Formula; Symmetry; Method; Directional harmonic mean hole mass ⟨1/mh*⟩⁻¹ [m_0]; Arithmetic mean of the Voigt and Reuss shear moduli [GPa]; Modulus of elasticity (Hill average) [GPa]
Hf2ZrS6; C2/m; PBE+D3(BJ); 0.650; 28.62; 69.31